Relaxed structures from a DFT study of an As vacancy near the interface of Al2O3 on In0.5Ga0.5As(110)

They can include metastable forms and reference structures, such as a clean host or a free molecule. Learned potentials proposed many of the starting structures, and made any amorphous part.

A periodic cell (Al60As53Ga30H4In24O90, charge -2, net moment 1 μB), relaxed in r2SCAN:
261
Lattice="11.849 0 0 0 12.4576 0 0.4713 -0.3127 30.4117" pbc="T T T"
As 1.689 4.102 0.175
As 1.686 8.211 0.197
As 7.403 8.264 0.222
As 1.675 12.403 0.323
As 7.843 4.148 0.449
Ga 3.145 6.159 0.514
Ga 9.109 1.914 0.679
Ga 8.937 6.456 0.699
Ga 8.979 10.044 0.751
As 7.761 12.287 0.828
Ga 2.795 2.065 0.895
Ga 2.786 10.272 0.856
H 8.567 12.298 2.111
In 0.281 4.098 2.406
In 0.33 8.192 2.457
In 6.115 8.181 2.529
In 0.227 12.33 2.533
In 6.165 4.133 2.551
As 4.483 6.133 2.612
As 10.487 6.171 2.584
As 10.531 2.002 2.662
As 4.497 2.083 2.652
As 4.454 10.226 2.652
As 10.495 10.216 2.66
In 5.896 12.368 2.77
As 1.741 4.068 4.63
As 1.79 8.168 4.643
As 7.688 8.186 4.646
Ga 3.117 2.003 4.747
Ga 9.067 1.964 4.718
As 7.722 4.051 4.665
Ga 3.181 6.105 4.707
Ga 9.101 6.133 4.693
Ga 9.06 10.257 4.707
As 7.662 12.346 4.735
As 1.776 12.351 4.668
Ga 3.122 10.257 4.752
In 0.176 8.18 6.72
As 10.416 1.945 6.796
As 4.498 1.957 6.802
In 0.182 4.021 6.759
In 6.122 4.022 6.779
As 4.513 6.088 6.773
As 10.425 6.099 6.781
In 6.119 8.166 6.781
As 4.517 10.249 6.783
As 10.427 10.26 6.75
In 0.183 12.333 6.766
In 6.105 12.337 6.873
Ga 3.131 6.084 8.842
As 1.769 8.158 8.795
As 7.723 8.185 8.847
Ga 3.146 1.913 8.911
Ga 9.051 1.926 8.914
As 1.759 3.994 8.868
As 7.691 4.007 8.875
Ga 9.051 6.093 8.888
Ga 3.139 10.24 8.856
Ga 9.158 10.248 8.906
As 1.763 12.313 8.853
As 7.716 12.298 8.922
In 11.954 8.257 10.839
In 11.939 3.984 10.937
As 4.52 6.093 10.883
As 4.536 10.228 10.903
In 11.96 12.202 10.921
As 4.54 1.847 10.982
As 10.378 1.881 10.997
In 6.066 3.97 10.965
As 10.389 6.099 10.962
In 6.156 8.175 10.973
As 10.275 10.223 11.059
In 6.225 12.231 11.111
Ga 3.056 6.102 12.873
As 1.714 8.198 12.908
Ga 3.086 1.893 13.022
As 1.748 3.997 12.968
Ga 8.939 6.022 13.039
Ga 3.147 10.236 12.952
As 1.748 12.27 12.99
Ga 8.992 1.848 13.13
As 7.596 3.937 13.097
As 7.674 8.136 13.122
As 7.777 12.148 13.274
Ga 9.099 10.012 14.225
In 11.554 8.637 14.639
In 11.701 11.834 14.839
As 10.576 1.813 15.022
In 11.975 4.022 15.037
As 4.261 6.063 15.004
As 10.408 6.159 15.001
In 5.929 8.059 15.088
As 4.501 10.256 15.068
As 4.402 1.917 15.163
In 5.933 4.016 15.184
In 6.172 -0.07 15.39
Ga 2.393 6.411 16.592
Ga 2.708 10.006 16.736
Ga 8.754 10.244 16.77
As 0.931 8.338 16.922
As 1.565 12.248 16.947
Ga 2.745 1.956 16.989
As 7.904 3.773 16.988
Ga 8.96 5.986 16.99
As 7.467 7.942 17.232
Ga 9.583 1.71 17.284
As 1.437 4.188 17.325
As 7.768 -0.006 17.507
O 3.376 6.715 18.216
H 3.385 9.483 18.198
O 10.264 10.019 18.178
H 7.271 3.835 18.382
O 10.712 2.842 18.463
O 3.376 1.48 18.891
O 9.925 5.557 18.851
O 10.481 0.507 18.968
O 4.904 4.15 19.044
Al 11.287 4.446 19.048
Al 10.984 11.355 19.072
Al 2.091 0.159 19.266
Al 3.712 5.392 19.307
Al 3.794 8.034 19.323
Al 7.008 8.474 19.604
O 5.199 9.121 19.575
Al 9.7 9.162 19.645
O 8.003 9.912 19.646
O 0.751 11.198 19.736
Al 11.15 1.841 19.922
Al 3.976 2.769 19.934
O 8.76 7.721 19.898
O 6.239 11.631 20.062
O 1.087 1.389 20.247
O 2.747 4.164 20.203
Al 8.96 6.08 20.228
O 3.198 11.304 20.214
Al 6.191 4.107 20.27
O 4.499 6.646 20.335
O 2.248 8.406 20.299
O 5.888 2.386 20.365
O 0.671 5.767 20.393
Al 4.857 10.657 20.363
O 7.3 5.46 20.493
Al 1.872 10.134 20.499
O 11.259 8.602 20.625
Al 6.297 0.762 20.696
O 10.976 3.646 20.728
O 10.038 10.798 20.684
Al 8.079 11.264 20.686
Al 0.762 7.457 20.848
O 8.025 0.599 21.069
O 6.68 7.998 21.381
Al 1.612 4.671 21.451
Al 5.842 6.41 21.495
O 10.648 1.229 21.648
O 3.532 2.204 21.634
Al 1.847 1.833 21.759
O 5.35 4.59 21.804
O 9.8 5.976 21.852
Al 11.149 10.011 21.898
O 5.262 0.491 22.058
O 1.169 10.021 22.123
O 4.972 10.252 22.131
Al 8.996 1.463 22.194
Al 10.218 4.256 22.204
O 7.743 10.551 22.35
O 1.135 3.243 22.505
Al 6.457 9.303 22.523
O 8.754 3.199 22.582
O 2.57 5.497 22.686
O 0.542 7.154 22.685
O 1.41 0.546 22.929
Al 4.814 2.05 22.939
Al 11.464 0.471 23.012
Al 10.6 7.217 22.958
O 5.128 6.664 23.088
O 10.394 8.946 23.135
O 11.01 11.298 23.249
Al 4.768 11.692 23.229
Al 4.274 5.091 23.255
O 8.918 0.502 23.686
O 11.128 4.44 23.694
Al 1.945 9.732 23.673
O 2.872 8.252 23.811
O 6.455 2.06 23.858
Al 1.931 6.693 23.875
Al 7.954 11.437 23.894
O 4.27 3.488 24
O 4.09 0.816 24.126
Al 7.623 3.381 24.074
O 3.173 10.986 24.105
O 6.141 8.773 24.157
O 6.265 11.773 24.191
O 11.177 1.605 24.331
Al 0.466 3.042 24.266
Al 4.511 7.7 24.362
Al 2.349 0.594 24.451
O 6.955 4.83 24.629
O 10.12 6.776 24.596
Al 10.704 10.093 24.55
O 2.056 2.273 24.934
O 3.582 6.085 24.869
O 0.685 9.745 24.88
O 8.85 10.338 24.927
Al 6.059 0.794 25.218
Al 9.511 1.335 25.201
Al 11.228 5.391 25.229
O 8.834 2.981 25.326
O 0.897 6.454 25.369
Al 3.692 2.831 25.527
O 12.087 3.89 25.827
Al 6.542 8.555 25.876
Al 3.298 11.058 25.947
O 2.045 -0.151 26.02
O 7.734 0.562 25.951
O 7.523 7.065 26.066
Al 9.274 7.086 26.134
O 4.808 8.22 26.092
O 5.025 1.857 26.304
Al 6.856 5.361 26.268
O 10.762 10.363 26.334
O 4.899 11.459 26.297
Al 3.776 5.658 26.592
O 2.993 4.03 26.696
O 10.201 5.7 26.738
Al 0.638 9.989 26.739
O 2.502 9.743 26.804
Al 8.978 10.15 26.756
O 10.103 1.47 26.851
O 7.134 9.864 26.901
O 5.366 5.485 27.035
Al 8.99 3.096 27.133
Al 1.18 6.861 27.119
Al 1.324 3.709 27.214
O 9.449 8.422 27.268
O 2.898 7 27.406
O 7.732 4.351 27.471
Al 3.733 8.605 27.492
O 12.144 8.319 27.563
Al 7.917 0.387 27.713
Al 5.743 10.767 27.671
Al 1.756 0.369 27.786
O 0.942 2.023 27.796
O 0.751 5.307 27.926
O 0.493 11.505 27.936
O 9.077 11.514 27.957
Al 4.96 1.263 28.053
O 3.385 0.622 28.222
Al 11.085 1.9 28.229
O 6.275 -0.08 28.264
O 8.062 2.032 28.265
O 10.406 3.553 28.293
Al 10.863 5.253 28.327
O 4.746 9.597 28.469
Al 10.66 8.291 28.608
Al 10.725 11.52 28.779
Al 6.975 3.358 28.858
O 5.448 2.616 28.995
O 10.527 6.644 29.333
O 10.711 0.746 29.488
O 10.592 9.85 29.476
H 4.685 5.844 29.773

A periodic cell (Al60As53Ga30H4In24O90, charge -2, net moment 1 μB), relaxed in r2SCAN:
261
Lattice="11.849 0 0 0 12.4576 0 0.4713 -0.3127 30.4117" pbc="T T T"
As 1.612 4.225 0.212
As 1.586 8.355 0.205
As 7.313 8.424 0.164
As 1.625 0.118 0.308
As 7.582 4.399 0.463
Ga 3.033 6.307 0.539
Ga 8.799 6.577 0.642
As 7.805 0.066 0.715
Ga 9.079 2.36 0.665
Ga 8.881 10.204 0.658
Ga 2.753 2.214 0.927
Ga 2.684 10.422 0.861
H 8.686 0.157 1.943
In 0.078 0.082 2.45
In 0.178 4.257 2.424
In 0.196 8.35 2.442
As 10.36 6.324 2.55
In 6.012 8.343 2.458
In 5.925 0.042 2.575
In 5.992 4.321 2.565
As 4.347 6.33 2.647
As 4.38 10.408 2.624
As 10.393 10.391 2.589
As 4.449 2.194 2.67
As 10.413 2.209 2.74
As 1.656 0.075 4.599
As 7.607 4.235 4.649
As 1.664 4.253 4.625
Ga 8.98 6.313 4.645
As 1.659 8.366 4.642
As 7.588 8.375 4.589
Ga 8.961 10.45 4.617
As 7.573 0.072 4.651
Ga 8.969 2.15 4.736
Ga 3.021 2.166 4.714
Ga 3.05 6.313 4.716
Ga 3.012 10.449 4.692
In 5.997 0.072 6.746
In 11.923 0.07 6.69
In 6.014 4.221 6.746
In 11.918 4.223 6.709
As 10.303 6.287 6.749
In 6.01 8.357 6.702
In 11.9 8.366 6.714
As 4.408 10.438 6.726
As 10.314 10.453 6.676
As 10.32 2.141 6.807
As 4.394 2.153 6.779
As 4.405 6.29 6.773
Ga 8.954 10.434 8.734
As 1.683 0.061 8.766
As 7.579 0.054 8.829
Ga 3 2.167 8.841
As 1.642 4.243 8.821
Ga 3.042 6.309 8.833
Ga 8.947 6.27 8.847
As 1.638 8.363 8.812
As 7.596 8.351 8.799
Ga 3.032 10.421 8.777
Ga 8.956 2.124 8.871
As 7.572 4.188 8.866
In 11.93 0.028 10.834
As 4.422 10.392 10.811
As 10.281 10.44 10.777
In 5.913 0.078 10.862
As 10.294 2.102 10.943
In 11.886 4.178 10.911
As 4.443 6.303 10.883
As 10.299 6.274 10.941
In 11.9 8.371 10.922
As 4.306 2.125 10.952
In 5.979 4.175 10.973
In 6.096 8.375 10.961
Ga 3.025 10.363 12.826
Ga 3.01 6.243 12.885
Ga 9.062 10.765 12.943
As 1.547 -0.129 13.004
As 7.432 0.18 12.963
Ga 8.926 2.14 13.045
As 1.674 4.143 12.974
As 1.635 8.306 13.018
Ga 2.912 1.985 13.053
As 7.564 4.243 13.097
Ga 8.963 6.344 13.061
As 7.719 8.502 13.069
In 11.189 11.514 14.425
As 10.557 1.788 14.88
As 4.447 10.414 14.867
In 11.907 4.076 15.029
As 4.293 6.203 14.993
As 10.507 6.366 15.044
In 5.938 8.272 15.012
In 5.835 4.072 15.128
In 6.105 0.003 15.233
As 4.257 1.968 15.209
In 11.885 8.803 15.153
Ga 2.553 6.44 16.733
Ga 2.997 10.367 16.818
As 7.863 3.85 16.903
As 1.353 12.28 16.904
Ga 9.042 6.016 16.965
Ga 9.488 1.831 17.06
Ga 2.59 1.992 17.079
As 7.481 7.966 17.184
As 1.358 4.229 17.344
As 1.445 8.492 17.313
As 7.722 0.079 17.353
Ga 8.544 10.252 17.497
H 4.064 10.634 17.968
O 10.363 9.951 18.216
H 7.318 3.879 18.321
O 3.603 6.548 18.331
O 10.643 2.611 18.427
Al 11.421 11.37 18.495
O 9.929 5.469 18.827
O 3.402 1.397 18.861
Al 11.185 4.224 18.992
O 10.483 0.197 19.095
O 5.042 3.999 19.125
Al 2.163 0.037 19.258
Al 3.849 5.214 19.416
O 8.085 9.918 19.487
Al 3.901 7.786 19.563
Al 7.102 8.419 19.613
O 5.193 8.981 19.552
O 0.831 11.036 19.69
Al 9.931 9.135 19.762
Al 11.13 1.59 19.917
O 8.866 7.718 19.912
Al 4.074 2.602 19.968
O 6.287 11.498 20.035
O 1.113 1.249 20.234
O 2.841 4.001 20.222
Al 9.042 6.049 20.247
Al 4.877 10.562 20.319
O 3.225 11.233 20.276
O 5.987 2.225 20.407
Al 6.306 3.953 20.381
O 2.402 8.311 20.43
O 7.39 5.371 20.516
O 0.834 5.683 20.487
O 4.585 6.442 20.506
Al 1.918 10.037 20.562
Al 6.367 0.588 20.749
O 10.93 3.519 20.672
O 11.416 8.491 20.684
Al 8.247 11.113 20.781
O 9.966 10.518 20.943
Al 0.897 7.344 20.958
O 8.094 0.444 21.102
O 6.74 7.914 21.366
Al 1.731 4.548 21.489
O 3.577 2.045 21.644
Al 5.991 6.268 21.586
O 10.685 1.123 21.692
Al 1.873 1.702 21.751
O 5.515 4.439 21.907
O 9.88 5.886 21.852
Al 11.219 9.89 22.011
O 5.295 0.335 22.073
O 4.98 10.116 22.097
Al 9.031 1.347 22.237
Al 10.253 4.136 22.194
O 1.235 9.923 22.188
O 7.736 10.412 22.379
O 1.168 3.125 22.484
Al 6.45 9.195 22.544
O 8.767 3.088 22.59
O 2.692 5.352 22.736
O 0.632 7.033 22.765
O 1.438 0.437 22.945
Al 4.851 1.887 22.98
Al 10.69 7.085 23.012
Al 11.492 0.355 23.06
O 5.247 6.538 23.155
O 10.488 8.803 23.231
Al 4.785 11.538 23.239
Al 4.399 4.954 23.346
O 11.088 11.181 23.349
O 8.955 0.368 23.713
O 11.168 4.316 23.687
Al 2.01 9.584 23.739
O 2.939 8.1 23.849
O 6.483 1.893 23.878
Al 2.016 6.532 23.927
Al 7.987 11.304 23.929
O 4.307 3.332 24.026
O 4.111 0.662 24.139
Al 7.615 3.238 24.1
O 3.246 10.822 24.144
O 6.16 8.674 24.181
O 6.293 11.619 24.19
Al 0.494 2.921 24.273
O 11.196 1.497 24.363
Al 4.572 7.568 24.409
Al 2.368 0.494 24.474
O 6.895 4.676 24.64
O 10.148 6.609 24.612
Al 10.765 9.974 24.634
O 2.087 2.175 24.932
O 3.671 5.94 24.92
O 0.73 9.584 24.928
O 8.912 10.218 24.956
Al 9.512 1.22 25.239
Al 6.045 0.594 25.284
O 8.844 2.875 25.337
Al 11.264 5.25 25.251
O 0.955 6.298 25.393
Al 3.715 2.714 25.563
O 12.11 3.759 25.836
Al 6.592 8.428 25.893
O 2.094 -0.251 26.034
O 7.75 0.437 25.978
O 7.555 6.927 26.047
Al 3.367 10.982 25.987
Al 9.306 6.94 26.145
O 4.882 8.049 26.135
O 5.04 1.738 26.327
Al 6.869 5.237 26.277
O 4.986 11.411 26.294
O 10.822 10.26 26.426
O 3.009 3.91 26.727
Al 3.821 5.521 26.657
O 10.246 5.576 26.762
O 2.603 9.594 26.761
Al 0.74 9.816 26.764
Al 8.994 10.024 26.777
O 10.092 1.38 26.89
O 7.162 9.741 26.905
O 5.408 5.325 27.113
Al 1.222 6.715 27.139
Al 9.024 2.991 27.16
Al 1.33 3.577 27.235
O 9.478 8.291 27.25
O 2.938 6.876 27.442
O 7.782 4.27 27.461
Al 3.796 8.478 27.508
O 12.182 8.166 27.568
Al 5.803 10.68 27.686
Al 7.977 0.305 27.757
O 0.976 1.902 27.812
Al 1.786 0.227 27.866
O 0.768 5.183 27.948
O 0.686 11.232 27.937
O 9.086 11.387 27.934
Al 4.993 1.147 28.082
O 3.449 0.432 28.217
O 6.323 -0.176 28.294
Al 11.107 1.752 28.302
O 8.044 1.972 28.289
O 10.438 3.438 28.313
Al 10.881 5.135 28.367
O 4.783 9.518 28.457
Al 10.686 8.174 28.603
Al 10.828 11.312 28.596
Al 6.941 3.315 28.833
O 5.43 2.533 29.002
O 10.947 0.413 29.336
O 10.497 6.543 29.345
O 10.586 9.728 29.44
H 4.591 5.998 29.815

A periodic cell (Al60As53Ga30H4In24O90, charge -1), relaxed in r2SCAN:
261
Lattice="11.849 0 0 0 12.4576 0 0.4713 -0.3127 30.4117" pbc="T T T"
As 1.698 4.127 0.161
As 1.68 8.233 0.194
As 7.397 8.266 0.222
As 1.675 12.435 0.313
As 7.833 4.139 0.434
Ga 3.147 6.19 0.508
Ga 9.098 1.905 0.675
Ga 8.927 6.449 0.687
Ga 8.98 10.03 0.761
Ga 2.779 10.3 0.84
As 7.76 12.28 0.827
Ga 2.808 2.095 0.882
H 8.574 12.294 2.105
In 0.284 4.126 2.388
In 6.167 4.163 2.542
In 0.329 8.216 2.456
In 6.114 8.212 2.525
In 0.228 12.361 2.519
As 10.534 2.031 2.648
As 4.504 2.113 2.649
As 4.485 6.165 2.611
As 10.487 6.194 2.574
As 4.455 10.259 2.631
As 10.502 10.243 2.669
In 5.901 12.397 2.761
As 1.753 4.115 4.614
As 1.794 8.214 4.644
As 7.703 8.236 4.635
Ga 9.075 2.017 4.701
Ga 3.126 2.05 4.738
As 7.728 4.102 4.656
Ga 3.186 6.154 4.702
Ga 9.11 6.18 4.681
Ga 3.127 10.304 4.724
Ga 9.073 10.307 4.721
As 1.785 12.398 4.652
As 7.675 12.396 4.723
In 0.198 -0.056 6.747
In 0.197 4.089 6.736
In 0.189 8.245 6.725
As 4.535 10.314 6.747
As 4.516 2.022 6.795
As 10.434 2.014 6.777
In 6.134 4.091 6.767
As 4.527 6.159 6.771
As 10.441 6.164 6.77
In 6.136 8.233 6.759
As 10.442 10.327 6.778
In 6.123 -0.056 6.852
As 1.789 -0.057 8.828
As 1.785 4.087 8.843
Ga 3.154 6.175 8.838
As 1.779 8.244 8.81
As 7.752 8.258 8.826
Ga 3.154 10.32 8.799
As 7.742 -0.074 8.903
Ga 3.166 2.01 8.895
Ga 9.076 2.014 8.886
As 7.712 4.089 8.863
Ga 9.079 6.168 8.872
Ga 9.169 10.325 8.939
As 4.571 10.313 10.822
In 11.987 4.08 10.91
As 4.545 6.186 10.89
As 10.436 6.194 10.946
In 6.185 8.262 10.929
In 11.974 8.358 10.866
In 11.986 12.306 10.884
In 6.202 -0.105 11.036
As 4.558 1.977 10.979
As 10.418 1.988 10.961
In 6.125 4.083 10.972
As 10.301 10.33 11.111
As 1.801 -0.096 12.928
Ga 3.097 6.184 12.886
As 1.769 8.296 12.919
Ga 3.203 10.337 12.853
Ga 3.126 1.994 13.029
As 1.779 4.088 12.957
Ga 9.06 6.184 13.049
Ga 9.061 2.002 13.088
As 7.686 4.099 13.1
As 7.712 8.249 13.085
As 7.732 -0.075 13.198
Ga 8.847 10.272 14.143
In 11.787 11.86 14.758
In 11.918 8.798 14.906
As 4.606 10.4 14.886
As 10.62 1.846 14.997
In 12.025 4.108 15.03
As 4.325 6.142 15.003
As 10.544 6.367 15.041
In 5.952 8.161 15.043
As 4.417 2.031 15.185
In 6.002 4.095 15.169
In 6.192 0.06 15.349
Ga 2.529 6.507 16.652
Ga 8.726 10.225 16.776
Ga 3.066 10.415 16.758
As 1.53 -0.073 16.882
Ga 2.728 2.049 16.997
As 7.976 3.807 16.954
Ga 9.034 6.026 16.971
As 1.38 8.602 17.14
As 7.481 7.96 17.19
Ga 9.651 1.705 17.283
As 1.463 4.296 17.327
As 7.802 -0.001 17.454
H 4.054 10.594 17.994
O 10.232 9.984 18.154
H 7.322 3.939 18.328
O 3.493 6.655 18.304
O 10.802 2.823 18.452
O 3.352 1.441 18.871
O 9.951 5.542 18.857
O 10.463 0.488 18.961
O 4.924 4.061 19.082
Al 11.32 4.439 19.081
Al 10.933 11.322 19.076
Al 2.059 0.121 19.238
Al 3.712 5.266 19.337
Al 3.809 7.829 19.567
Al 6.984 8.405 19.589
O 5.101 9.008 19.553
Al 9.676 9.102 19.623
O 7.97 9.85 19.624
O 0.719 11.154 19.677
Al 11.15 1.81 19.934
O 8.727 7.66 19.885
Al 3.982 2.672 19.955
O 6.207 11.563 20.023
O 2.731 4.063 20.218
Al 8.958 6.022 20.233
O 3.13 11.272 20.232
O 1.074 1.335 20.254
Al 6.195 4.011 20.327
O 2.252 8.349 20.344
Al 4.792 10.608 20.263
O 5.894 2.292 20.352
O 0.672 5.696 20.393
O 7.302 5.379 20.512
O 4.468 6.463 20.484
Al 1.817 10.091 20.486
O 11.247 8.544 20.594
Al 6.276 0.672 20.707
O 10.938 3.599 20.737
O 10.01 10.732 20.663
Al 8.046 11.187 20.686
Al 0.737 7.391 20.866
O 8.006 0.513 21.066
O 6.634 7.926 21.36
Al 1.608 4.595 21.471
O 10.627 1.17 21.646
Al 5.887 6.295 21.568
O 3.523 2.131 21.651
Al 1.835 1.764 21.772
O 5.398 4.468 21.877
O 9.78 5.917 21.859
Al 11.114 9.946 21.893
O 5.235 0.42 22.055
O 1.128 9.962 22.11
O 4.934 10.19 22.057
Al 8.971 1.388 22.194
Al 10.178 4.188 22.223
O 7.717 10.472 22.334
O 1.113 3.174 22.513
Al 6.405 9.249 22.495
O 8.716 3.123 22.583
O 2.568 5.426 22.695
O 0.52 7.079 22.684
O 1.385 0.48 22.939
Al 11.436 0.408 23.017
Al 4.798 1.972 22.97
Al 10.579 7.146 22.974
O 5.154 6.567 23.143
O 10.369 8.875 23.119
O 10.974 11.232 23.233
Al 4.731 11.604 23.196
Al 4.268 5.01 23.295
O 8.892 0.426 23.682
O 11.099 4.377 23.704
Al 1.924 9.662 23.661
O 2.852 8.177 23.784
O 6.421 1.963 23.879
Al 1.917 6.618 23.886
Al 7.923 11.361 23.888
O 4.241 3.41 24.028
O 4.062 0.727 24.131
Al 7.575 3.291 24.087
O 6.096 8.726 24.134
O 3.17 10.89 24.097
O 6.229 11.673 24.161
O 11.146 1.539 24.337
Al 0.436 2.977 24.282
Al 4.487 7.638 24.365
Al 2.319 0.546 24.461
Al 10.679 10.027 24.541
O 6.93 4.755 24.63
O 10.096 6.718 24.607
O 2.03 2.218 24.948
O 3.548 6.025 24.881
O 0.66 9.676 24.864
O 8.825 10.257 24.913
Al 5.983 0.655 25.249
Al 9.471 1.257 25.206
Al 11.201 5.331 25.243
O 8.799 2.904 25.328
O 0.87 6.396 25.371
Al 3.665 2.774 25.561
O 12.06 3.832 25.839
O 7.696 0.464 25.949
Al 6.521 8.511 25.855
Al 3.298 11.009 25.935
O 2.026 -0.218 26.016
O 7.497 7.017 26.05
Al 9.248 7.037 26.142
O 4.787 8.173 26.086
O 4.996 1.797 26.318
Al 6.832 5.308 26.262
O 10.742 10.321 26.318
O 4.901 11.459 26.278
Al 3.748 5.604 26.607
O 2.965 3.979 26.716
O 10.169 5.648 26.745
Al 0.621 9.944 26.727
Al 8.957 10.101 26.748
O 2.489 9.696 26.787
O 10.067 1.401 26.855
O 7.109 9.819 26.884
O 5.344 5.434 27.032
Al 8.962 3.041 27.13
Al 1.153 6.815 27.121
Al 1.295 3.661 27.233
O 9.427 8.377 27.27
O 2.872 6.954 27.41
O 7.709 4.302 27.466
Al 3.709 8.557 27.488
O 12.122 8.277 27.558
Al 7.901 0.333 27.714
Al 5.731 10.73 27.661
Al 1.738 0.311 27.794
O 0.922 1.968 27.8
O 0.719 5.263 27.929
O 0.473 11.449 27.935
O 9.058 11.455 27.96
Al 4.943 1.215 28.067
O 3.371 0.561 28.212
Al 11.062 1.843 28.221
O 6.258 -0.128 28.275
O 8.029 1.983 28.261
O 10.385 3.497 28.285
Al 10.832 5.203 28.334
O 4.717 9.572 28.446
Al 10.642 8.252 28.609
Al 10.706 11.473 28.78
Al 6.95 3.315 28.856
O 5.423 2.57 29.013
O 10.506 6.603 29.335
O 10.694 0.699 29.488
O 10.582 9.808 29.484
H 4.693 5.879 29.774
